Simulation summary

compound  space group  method  CIELAB lightness L*  CIELAB a*  CIELAB b*  CIELAB chroma
Ba-Au-In compound Ba2Au15In2  R-3m, no. 166  DFT (r2SCAN)  82  5  11  12